First-principles data

Formula & System & Functional & Remark & Adhesion work of IrAl atop W [J/m2] \\
\hline
junction formed by CsCl-type IrAl(110) on bcc W(110) & listed from the bottom up, matched at 4:2 surface cells, strained by up to 2.9%, close-packed rows parallel & GGA-PBEsol & the same calculation in r2SCAN missed its lab check; an idealized interface & 5.22 \\